Ag2CdSnTe4 (space group I-4), temperature: 300 | r²SCAN | lattice thermal conductivity in its best direction at 300 K by the Boltzmann equation in r2SCAN: 1.44 W/(m K) | mean lattice thermal conductivity with one isotope of each element at 300 K by the Boltzmann equation in r2SCAN: 1.37 W/(m K) | share of the heat-carrying phonons' scattering that is by four-phonon collisions at 300 K by the Boltzmann equation in r2SCAN: 28.7 % | free path beyond which half of the heat is carried at 300 K by the Boltzmann equation in r2SCAN: 82.8 nm | lattice thermal conductivity along a at 300 K by the Boltzmann equation in r2SCAN: 1.33 W/(m K) | lattice thermal conductivity along b at 300 K by the Boltzmann equation in r2SCAN: 1.33 W/(m K)
Lu2Hf2O7 (space group C2/m) | r²SCAN | lattice thermal conductivity in its best direction at 300 K by the Boltzmann equation in r2SCAN: 4.65 W/(m K)
wurtz-stannite Cu2MgSiSe4 | r2SCAN+rVV10 | lattice thermal conductivity in its best direction at 300 K by the Boltzmann equation in r2SCAN: 3.72 W/(m K)
ordered CdTe0.75Se0.25 (space group Pmm2) | r2SCAN+rVV10 | lattice thermal conductivity in its best direction at 300 K by the Boltzmann equation in r2SCAN: 3.91 W/(m K) | rise in the lattice thermal conductivity in r2SCAN with dispersion forces at 300 K with one isotope of each element: 0.9 %